Calculated properties

Compound & Symmetry & System & Functional & Remark & Result \\
\hline
rhombohedral NaYF$_4$ & R-3m, no. 166 & - & GGA-PBE & - & calculated min. direct gap 6.933 eV \\
tetragonal Mn$_6$AuGaC$_2$ & P4/mmm, no. 123 & +0.5% (100) biaxial strain & optB88-vdW & doubtful: it includes the strain energy of another functional's geometry & E$_{strain}$ 0.398 meV atom⁻¹ \\